{"compound": "N solute at the (20-21)[1-210] symmetrical tilt grain boundary in hcp Ru", "system": "one impurity atom per 0.72 nm²", "method": "r2SCAN", "remark": "this method missed its lab check", "segregation energy from an interstitial site in bulk Ru (negative if bound) (most stable site) [eV]": -1.26}